Simulation summary

Si2GeN4 in P21/m, monoclinic, (010) facet, 5.9 Å thin film
functional: GGA-PBEsol
electron affinity: 4.55 eV